In the lab, AgBr (Fm-3m) shows an electron affinity of 3.5 eV (p-type). DFT-PBE predicts that the (001) surface of rock-salt AgBr (Fm-3m) (11.7 Å film) has an EA of 4.60 eV.
r²SCAN+D3(BJ)-ATM gives the (010) surface of ScCu3In2O6 (C2/m) (14.8 Å film) an EA of 3.43 eV.
DFT (LDA) gives a freestanding sheet of BiSbSTe2 (No. 160) (N = 2 layers) (remark: doubtful) an EA of 4.71 eV.
DFT-PBEsol predicts that the GaAlNAs(11-20) surface (No. 156) (3.6 Å thin film) has an EA of 3.27 eV.